r²SCAN molecular dynamics gives one impact of a neutral 15 eV Ar atom on NH2- and NH-terminated a-Si3N4 (rearranged structure) (incident along the normal, aimed at a point 0.1 Å from the middle of the widest gap between the top atoms, on a line that passes 1.87 Å from H 2.1 Å below the top and 0.54 Å from N 3.1 Å below the top, slab at 0 K) (remark: not checked against measurements; the total energy wasn't well conserved; one trajectory, not a mean; a learned potential made the glass) a reflected Ar kinetic energy of 2.92 eV and a fraction of incident energy retained by the reflected Ar of 19.5 %.

PBEsol molecular dynamics gives one impact of a neutral 25 eV Ar atom on surface-fluorinated monoclinic HfO2(-111) (F areal density 18.3 nm⁻²) (incident along the normal, aimed at a point 0.1 Å from the middle of the widest gap between the top atoms, on a line that passes 1.73 Å from F 1.0 Å above the top and 1.85 Å from F 0.3 Å above the top, slab at 0 K) (remark: not checked against measurements; one trajectory, not a mean) a reflected Ar kinetic energy of 8.14 eV and a fraction of incident energy retained by the reflected Ar of 32.6 %.